tetragonal intermetallic Zr4CrBi2 (I4/mcm, No. 140) by r2SCAN meta-GGA → sizes of spin moments (with spin-orbit coupling, Zr) 0.28 μB, sizes of spin moments (with spin-orbit coupling, Cr) 1.88 μB, net spin moment (with spin-orbit coupling) 0.06 μB per formula unit
tetragonal NpRh2Ge2 (neptunium rhodium germanide) (I4/mmm, No. 139) by r2SCAN meta-GGA → sizes of spin moments (with spin-orbit coupling, Np) 3.63 μB, net spin moment (with spin-orbit coupling) 4.01 μB per formula unit
monoclinic FeNiSb4 (iron nickel antimonide) (P2/m, No. 10) by r2SCAN meta-GGA → sizes of spin moments (with spin-orbit coupling, Fe) 1.45 μB
trigonal TlPbNpBr6 (thallium lead neptunium bromide) (P-31c, No. 163) by r2SCAN+U → sizes of spin moments (with spin-orbit coupling, Np) 3.65 μB, net spin moment (with spin-orbit coupling) 3.88 μB per formula unit
monoclinic RbNpCl5 (rubidium neptunium chloride) (C2/c, No. 15) by r2SCAN+rVV10 → sizes of spin moments (with spin-orbit coupling, Np) 2.68 μB
CePo2 (P4/nmm) by r2SCAN+rVV10 → sizes of spin moments (with spin-orbit coupling, Ce) 1.08 μB
monoclinic CuPtSbO6 (C2/c, No. 15) by r2SCAN+U → sizes of spin moments (with spin-orbit coupling, Cu) 0.73 μB
monoclinic BaCu(TeO3)2 (C2/c, No. 15) by r2SCAN+U → sizes of spin moments (with spin-orbit coupling, Cu) 0.67 μB
double perovskite Sr2MnReO6 by r2SCAN+U → sizes of spin moments (with spin-orbit coupling, Mn) 4.13 μB, sizes of spin moments (with spin-orbit coupling, Re) 0.35 μB, net spin moment (with spin-orbit coupling) 4.03 μB per formula unit
PuPt4Au (F-43m) by r2SCAN meta-GGA → sizes of spin moments (with spin-orbit coupling, Pu) 4.23 μB, net spin moment (with spin-orbit coupling) 4.08 μB per formula unit
monoclinic intermetallic U2Co6Al19 (C2/m, No. 12) by r2SCAN meta-GGA → sizes of spin moments (with spin-orbit coupling, U) 2.20 μB
orthorhombic intermetallic Co3RhPt4 (Pmma, No. 51) by r2SCAN meta-GGA → sizes of spin moments (with spin-orbit coupling, Co) 2.24 μB, sizes of spin moments (with spin-orbit coupling, Rh) 0.80 μB, sizes of spin moments (with spin-orbit coupling, Pt) 0.37 μB, net spin moment (with spin-orbit coupling) 8.55 μB per formula unit
Rb2BaNpO5 (Immm) by r2SCAN+U → sizes of spin moments (with spin-orbit coupling, Np) 0.97 μB
monoclinic AgPtTeO6 (C2/c, No. 15) by r2SCAN meta-GGA → sizes of spin moments (with spin-orbit coupling, Ag) 0.37 μB
TlIn2UI6 (R3) by r2SCAN+U → sizes of spin moments (with spin-orbit coupling, U) 2.75 μB, net spin moment (with spin-orbit coupling) 2.90 μB per formula unit
rhombohedral intermetallic Hf2PtAl3 (R-3m, No. 166) by r2SCAN meta-GGA → sizes of spin moments (with spin-orbit coupling, Hf) 0.07 μB